Calculated properties

We ran HSE on Li2GeF6 (space group P-31m, #162) and found that its calculated E_gap is 9.02 eV.
When ScCaSbTe (space group R3m, #160) is calculated with GGA-PBE, the calculated E_gap is 0.00 eV.